According to PBE, a neutral Li interstitial in ScInN2 in R-3m (under +1.6% of biaxial strain in the (0001) plane ({111} on the underlying cubic axes), 28-atom cell, from the pure elements) (remark: doubtful: it includes the strain energy of another functional's geometry) has a formation energy of 3.13 eV.

According to SCAN, a neutral missing bromine atom (v_Br) in CsCaBr3 in P63/mmc (cell size N_atoms = 30) has a net spin moment of the cell of 1 μB and a largest spin moment on one atom of 0.068 μB.

According to r2SCAN, a (010)-oriented surface of ordered Hf0.25Zr0.5Ti0.25O2 in Cmmm (10.3-Å-thick slab) has a surface energy of 1.14 J/m2.

According to LDA, a (010)-oriented surface of Ag2PdO2 in Immm (9.1-Å-thick slab) has a work function of 5.38 eV.

At the r2SCAN+SOC level, an oxygen-on-nitrogen substitution (O_N) in delta-HfN (1/16 substitution) shows a density of states within about 0.4 eV of the Fermi level of 0.291 states/eV per atom.

At the rev-vdW-DF2 level, a freestanding sheet of CrSeTe in P3m1 (3 ML) shows a mean distance to the nearest neighbour of 2.543 Å, a height between the outermost atoms of 15.47 Å and a mean spacing of the layers of 6.176 Å.

At the LDA level, an antimony-on-tellurium substitution (Sb_Te) in ordered GaTe0.5Se0.5 in P-6m2 (1/8 substitution) shows a calculated gap between filled and empty levels of 0.000 eV.

At the PET-MAD-S 1.6+D3(BJ) (machine-learned potential) level, ordered Sb2Se1.5Te1.5 in Pmn21 (remark: without LO-TO splitting) shows a highest zone-center phonon frequency of 210 cm-1.

At the MACE-MPA-0 (machine-learned potential) level, S substituting for P (4-fold site) in InBP2 in R3m (1 in 14) (remark: doubtful: it relaxed to a cell whose proportions differ from the given one's by over 8%) shows a substitution energy of -0.88 eV.

At the PBE level, the (110) surface of zinc-blende GaAs in F-43m (4.1 Å film) shows an electron affinity of 3.73 eV. Experimentally, it has an electron affinity of 4.07 eV (single crystal, (110) face, photoelectric threshold minus gap).

At the SevenNet-l3i5 (machine-learned potential) level, PtZnGa2Al2 in R3m shows a shear modulus (Hill average) of 15.68 GPa and a Young's modulus (Hill average) of 44.35 GPa.

According to rSCAN, the (110) surface of 3C-SiC in F-43m (9.3 Å film, hydrogen-capped) has an ionization energy of 5.35 eV.

At the r2SCAN+D4 level, a mercury-on-gold substitution (Hg_Au) in RbAu in Pm-3m (1/16 substitution) (remark: doubtful) shows a net spin moment of the cell of 0.248 μB and a largest spin moment on one atom of 0.028 μB.

According to r2SCAN, Co3Ni2Si10 in R-3m has a formation energy of -0.42 eV/atom.

According to optB88-vdW, Ta4NbVN6 in P-6 has a density of states within about 0.4 eV of the Fermi level of 0.199 states/eV per atom.

According to PBE, a (010)-oriented surface of HfTiN in Pmn21 (10.4-Å-thick slab) has a mean distance to the nearest neighbour of 2.134 Å, a distance between the film's outermost nuclei of 9.348 Å and a shortest distance between two atoms of 2.098 Å.

At the PBE level, neutral antisite nickel on the tin sublattice (Ni_Sn) (10-fold site) in Zr2PtNiSn2 in R3m (24-atom supercell, referenced to the pure elements) (remark: doubtful: it includes the strain energy of another functional's geometry) shows a formation energy of 3.16 eV.

According to PBE0@PBE, a freestanding sheet of Na2ReI6 in R-3 (1 monolayer) has a net magnetic moment of 0.33 μB/atom.

At the HSE06@PBE level, a (11-20)-oriented surface of Ga2AlP3 in P3m1 (3.9-Å-thick slab) shows a calculated band gap of 2.78 eV.

At the rev-vdW-DF2 level, the (111) surface of NiSi2 in Fm-3m (6.2 Å film) shows a work function of 4.75 eV. As measured, NiSi2 (Fm-3m) has a work function of 5.03 eV.

According to LDA, a freestanding sheet of WReS4 in Cm (2 ML) has a work function of 4.53 eV.

At the r2SCAN level, a (110)-oriented surface of TaTiRu2 in P4/mmm (4.4-Å-thick slab) shows a density of states within about 0.2 eV of the Fermi level of 0.703 states/eV per atom.

At the PBEsol level, monteponite (CdO) shows a density of states within about 0.4 eV of the Fermi level of 0.303 states/eV per atom, a shear modulus (Hill average) of 48.70 GPa, a Young's modulus (Hill average) of 131.5 GPa, an elastic constant C11 of 213.9 GPa, an elastic constant C12 of 112.0 GPa and an elastic constant C44 of 47.27 GPa.

According to PBEsol, Si7C3Ge4 in R3m has a density of states within about 0.4 eV of the Fermi level of 0.127 states/eV per atom.

According to r2SCAN, an indium-on-silicon substitution (In_Si) (next to 1 Nb, 5 Si, 1 Ta and 3 Ti) in TaNbTiSi6 in P2 (1/24 substitution) (remark: doubtful: it includes the strain energy of another functional's geometry) has a substitution energy of 1.71 eV.

According to PBE, Ga6BiPO14 in R3m has a hole mass (harmonic mean over directions) of 4.149 m_e.

According to HSE06@PBE, a (110)-oriented surface of Ag4WO4 in I4/mmm (9.9-Å-thick slab) has a calculated band gap of 1.13 eV.

At the SevenNet-0 (machine-learned potential) level, a freestanding sheet of ordered FeS0.5Te0.125Se0.375 (remark: doubtful: the cell and its end members may not have kept one structure) shows an energy of mixing from Fe2SSe and Fe2STe as such sheets of 0.56 meV/atom.

At the PBE level, Mn3Ti2NbP6 in P-31m shows a density of states within about 0.4 eV of the Fermi level of 0.690 states/eV per atom, a spin polarisation near the Fermi level of -18.98 %, a largest spin moment on one atom of 2.369 μB and an energy of mixing from MnTiP2 and MnNbP2 in the P-3m1 structure of 4.962 meV/atom.

At the LDA level, a (11-20)-oriented surface of ordered NiP0.5As0.5 in P-6m2 (3.5-Å-thick slab) shows a surface energy of 1.02 J/m2.

At the PBEsol level, a (110)-oriented surface of chalcopyrite CaGeN2 (3.8-Å-thick slab) shows a mean distance to the nearest neighbour of 1.910 Å, a distance between the film's outermost nuclei of 2.297 Å and a shortest distance between two atoms of 1.756 Å.

According to r2SCAN, ordered Ge0.25Si0.75O2 in C2 has a lattice constant a of 7.066 Å, a lattice constant b of 7.061 Å and a lattice constant c of 6.937 Å.